First-principles data

Pb<sub>7</sub>S<sub>3</sub>Se<sub>4</sub> (C2/m, No. 12), neutral V<sub>Pb</sub> defect (next to 2 S and 4 Se), vs. pure elements, 28 atoms/cell by PBEsol (remark: doubtful: it relaxed to a cell whose proportions differ from the given one's by over 8%) -> formation enthalpy 2.16 eV
La8As5P (I-4), neutral La vacancy (3-fold site), 28-atom cell, from the pure elements by HSE06 (remark: doubtful: it includes the strain energy of another functional's geometry) -> formation enthalpy 1.77 eV
Li<sub>3</sub>ClI<sub>2</sub> (Imm2, No. 44), neutral V<sub>I</sub> defect, vs. pure elements, 30 atoms/cell by HSE06 -> formation enthalpy 3.86 eV
La<sub>6</sub>Bi<sub>2</sub>AsTe<sub>3</sub> (P-1, No. 2), neutral V<sub>La</sub> defect (next to 1 As, 2 Bi and 3 Te), vs. pure elements, 36 atoms/cell by r2SCAN+SOC (remark: doubtful: it includes the strain energy of another functional's geometry) -> formation enthalpy 2.71 eV
W<sub>4</sub>STe<sub>7</sub> (Cm, No. 8), neutral S<sub>i</sub> defect, vs. pure elements, 24 atoms/cell by rVV10 -> formation enthalpy 1.49 eV
CsRbTe<sub>3</sub> (Cc, No. 9), neutral Cs<sub>Rb</sub> defect, vs. pure elements, 30 atoms/cell by LDA (remark: doubtful: it includes the strain energy of another functional's geometry) -> formation enthalpy -0.16 eV
SnGe<sub>6</sub>STe<sub>6</sub> (Cm, No. 8), neutral V<sub>Ge</sub> defect (site 5 of 6), vs. pure elements, 42 atoms/cell by r2SCAN+rVV10 (remark: doubtful) -> formation enthalpy 0.37 eV
Fe<sub>6</sub>CoNi (R-3m, No. 166), neutral Ni<sub>Fe</sub> defect (next to 3 Co, 4 Fe and 1 Ni), vs. pure elements, 32 atoms/cell by OFR2 (remark: doubtful: it includes the strain energy of another functional's geometry) -> formation enthalpy 0.34 eV
Ga2AlPSb2 (I-4m2), neutral Ga-on-Sb antisite, 30-atom cell, from the pure elements by PBEsol -> formation enthalpy 1.48 eV
Sc<sub>2</sub>PBi (R3m, No. 160), neutral P<sub>Bi</sub> defect, vs. pure elements, 28 atoms/cell by N12 (remark: doubtful: it includes the strain energy of another functional's geometry) -> formation enthalpy 0.31 eV
BeZnSeTe (Pmm2, No. 25), neutral V<sub>Te</sub> defect, vs. pure elements, 32 atoms/cell by PET-OMat-S (machine-learned potential) -> formation enthalpy 2.61 eV
La3Te2S (P-3m1), neutral La vacancy (next to 6 Te), 24-atom cell, from the pure elements by HSE06 (remark: doubtful: it includes the strain energy of another functional's geometry) -> formation enthalpy 1.33 eV
Rh<sub>4</sub>Zn<sub>2</sub>SnSi (P4/mmm, No. 123), neutral C<sub>i</sub> defect, vs. pure elements, 32 atoms/cell by r2SCAN -> formation enthalpy 2.29 eV
CoCN<sub>2</sub> (P6<sub>3</sub>/mmc, No. 194), neutral H<sub>i</sub> defect, vs. pure elements, 32 atoms/cell by PBEsol (remark: doubtful: the cells may differ in a second way, such as a distortion that only some of them made, so their differences needn't come from the stated change) -> formation enthalpy -0.10 eV
CaRuIrSi<sub>2</sub> (I-4m2, No. 119), neutral Si<sub>Ru</sub> defect, vs. pure elements, 25 atoms/cell by r2SCAN-L (remark: doubtful: it includes the strain energy of another functional's geometry) -> formation enthalpy 2.18 eV
Mg<sub>2</sub>Zn<sub>3</sub>S<sub>5</sub> (Imm2, No. 44), neutral V<sub>Zn</sub> defect (site 2 of 2), vs. pure elements, 30 atoms/cell by HSE06 (remark: doubtful: it includes the strain energy of another functional's geometry) -> formation enthalpy 5.40 eV
BaAu<sub>2</sub>O<sub>2</sub> (I4<sub>1</sub>/amd, No. 141), neutral O<sub>i</sub> defect, vs. pure elements, 30 atoms/cell by SevenNet-l3i5 (machine-learned potential) -> formation enthalpy 0.34 eV
GaAlAs<sub>2</sub> (Pm, No. 6), neutral V<sub>Al</sub> defect (site 3 of 3), vs. pure elements, 48 atoms/cell by PET-OMat-S (machine-learned potential) -> formation enthalpy 3.51 eV
RbLiPdF6 (P312), neutral H interstitial, 27-atom cell, from the pure elements by SevenNet-0 (machine-learned potential) -> formation enthalpy -1.14 eV
ZnMoO4 (C2/m), neutral Mo vacancy (site 2 of 2), 24-atom cell, from the pure elements by MS-B86bl (remark: doubtful: it includes the strain energy of another functional's geometry) -> formation enthalpy 10.01 eV
Mg<sub>2</sub>Au<sub>4</sub>CuSn (R-3m, No. 166), neutral Mg<sub>Sn</sub> defect, vs. pure elements, 32 atoms/cell by r2SCAN -> formation enthalpy -1.16 eV
LuAg4 (C2/m), neutral Lu-on-Ag antisite, 30-atom cell, Ag-rich by PET-OMAD-S (machine-learned potential) -> formation enthalpy 0.96 eV
Zn<sub>3</sub>Al (P4/mmm, No. 123), neutral V<sub>Al</sub> defect, in the aluminum-rich limit, using a cell of 32 atoms by BLYP (remark: doubtful: it includes the strain energy of another functional's geometry) -> formation enthalpy -0.63 eV
MgAu2O4 (C2/c), neutral Mg vacancy, 28-atom cell, from the pure elements by optPBE-vdW (remark: doubtful: it includes the strain energy of another functional's geometry) -> formation enthalpy 8.53 eV